First-principles data

Within r2SCAN, SmPt2Ge2 (P4/nmm) is found to have a density of 12.17 g/cm³, an energy above competing phases of 13 meV/atom and a states at Fermi level of 0.49 per eV per atom.
Within r2SCAN, PbGd8O13 (C2/m) (remark: the magnetic order is undecided) is found to have a net magnetic moment of 0.2 μB per atom.
Zn2As2O7 (#14) was studied in r2SCAN, where its density equals 5.14 g/cm³, its energy above competing phases equals 35 meV/atom and its cohesive energy equals 4.04 eV/atom.
CsYTe4 (P4/nbm) was studied in HSE06, where its calculated least direct gap equals 1.50 eV and its calculated band gap with spin-orbit coupling equals 0.65 eV.